crystal	system	theory	remark	O 1s BE (vs. E_vac of the adsorbate-free surface, one-point calibration to experiment) [eV]	O 1s binding energy shift relative to the substrate peak [eV]
amorphous HfO2 surface with F at an areal density of 6.7 atoms/nm²	O atom (bonded to H and C, and to Hf of the surface; donating an H bond to O) of intact adsorbed acetylacetone (enol), adsorbed at a surface density of 0.84 × 10¹⁴ per cm²	HSE06 ΔSCF on r2SCAN+rVV10 geometries	its lab check passed, but had no case like this; one small patch, and a learned potential made the glass; the surface is metastable, as it has a lower form	539.93	4.30